Calculated properties

formula & space group & system & theory & computed band gap Eg [eV] \\
\hline
Ca₃S₂Te & P3̄m1 & - & DD-r²SCANH & 2.55 \\
SnTiS₂Se₂ & P3m1 & at 8 GPa & LDA (VWN) & 0.00 \\
TiNbWAg & Pmmm & - & TM & 0.00 \\
NaSr₂RbCl₆ & R3 & - & HSE & 6.57 \\